Simulation summary

YLuO₃ (P6₃/mmc) was studied in r²SCAN, where its volume equals 15 Å³/atom.
Within r2SCAN+rVV10, Ti₂AlSe₄ (P2₁/m) is found to have a volume of 22 Å³/atom.
Sn₂O₃ (Iba2) was studied in r2SCAN+rVV10, where its volume equals 15 Å³/atom.
Ga₃NiYCa (Cm) was studied in r²SCAN, where its volume equals 19 Å³/atom.
Within HSE06+D3, Cs₂Te (Pnma) is found to have a volume of 46 Å³/atom.
Within r²SCAN, CaBa₃H₂S₃ (P4/mmm) is found to have a volume of 27 Å³/atom.
Within r²SCAN, PtPd₂Ni₂ (R-3m) is found to have a volume of 14 Å³/atom.
Within r2SCAN+rVV10, CuHgBe2GaTe5 (C2221) is found to have a volume of 27 Å³/atom.
PtBi₂O₄ (P-1) was studied in r2SCAN+D4, where its volume equals 15 Å³/atom.
Within r²SCAN, Li2HgZn2SnS6 (P-4) is found to have a volume of 22 Å³/atom.
Within r2SCAN+rVV10, Be₃Zn₄H₄Te₅ (C2) is found to have a volume of 20 Å³/atom.
Rb2GeCl4 (Pnma) was studied in r2SCAN+rVV10, where its volume equals 30 Å³/atom.
Within r²SCAN, Hf6TeO14 (P-1) is found to have a volume of 12 Å³/atom.
Within r²SCAN, RuOs3 (P-6m2) is found to have a volume of 14 Å³/atom.
Within r²SCAN, KNiZnGa4 (P4/mmm) is found to have a volume of 20 Å³/atom.
Within r²SCAN, Ga₃BeLiAs₄ (I222) is found to have a volume of 20 Å³/atom.
Within r²SCAN, Ca3Sc8ThO16 (Pmn21) is found to have a volume of 12 Å³/atom.
Within r²SCAN, Sn₄Pd₄HTe₄ (R3) (ISPIN = 1) is found to have a volume of 22 Å³/atom.
Sc₂Ba₉Si₆O₂₄ (R-3) was studied in r²SCAN, where its volume equals 15 Å³/atom.
Sn₁₀RhGe₄SbO₃₂ (Cm) was studied in HSE, where its volume equals 11 Å³/atom.
Au₃AgPd₄Ni₂ (Pmma) was studied in r2SCAN+rVV10, where its volume equals 15 Å³/atom.
Within r²SCAN, NiSc₃Si₃ (C2/m) is found to have a volume of 17 Å³/atom.
MgTl₂SiO₄ (Pc) was studied in r²SCAN, where its volume equals 15 Å³/atom.
Within r²SCAN, tetragonal W₅Si₃ is found to have a volume of 14 Å³/atom.